DFT results

Cu<sub>2</sub>HgGeSe<sub>2</sub>S<sub>2</sub> in Fmm2
functional: r²SCAN
rms displacement u<sub>rms</sub> of Ge along [100] at T = 298 K: 0.095 Å
u<sub>rms</sub>(Ge) along b at 298 K: 0.092 Å
rms thermal displacement of Ge atoms parallel to c at 298 K: 0.091 Å
rms displacement u<sub>rms</sub> of Se along [100] at T = 298 K: 0.111 Å
u<sub>rms</sub>(Se) along b at 298 K: 0.100 Å
rms thermal displacement of Se atoms parallel to c at 298 K: 0.102 Å

CaAg<sub>2</sub>Au<sub>4</sub>Ge in R-3m
functional: r²SCAN
electric field gradient (EFG) V<sub>zz</sub> at silver nuclei: -0.31 ×10²¹ V/m²

amorphous Al<sub>0.6</sub>Sc<sub>0.4</sub>O<sub>1.5</sub> gate dielectric on GaSb
functional: r²SCAN
remark: a learned potential made the glass; this method failed its lab check
volumetric mass density of the gate dielectric: 3.272 g/cm³
optical permittivity of the dielectric: 3.285

InN, 300 K
functional: r²SCAN
frequency ω at which the normalized cumulative κ<sub>L</sub> reaches 50%: 94 cm^-1
frequency ω at which the normalized cumulative κ<sub>L</sub> reaches 90%: 161 cm^-1